rev-vdW-DF2 gives Rh adatom on Si-terminated RhSi(011) (MnP type, b < a < c setting) with 7.6 Cl nm⁻² preadsorbed (surface cell area 1.58 nm²) (remark: the surface itself rearranges) a minimum adsorbate–surface Rh–Si distance of 2.26 Å and a shortest bond from adsorbate Rh to surface Rh of 2.64 Å.